Calculated properties

Compound & Space group & System & Theory & Total energy per atom referenced to zero strain [meV atom⁻¹] & σ (uniaxial, tension positive) [GPa] \\
\hline
In$_{3}$ScO$_{6}$ & R3 & -1% uniaxial deformation along [11-20] & LDA & 0.800 & -1.933 \\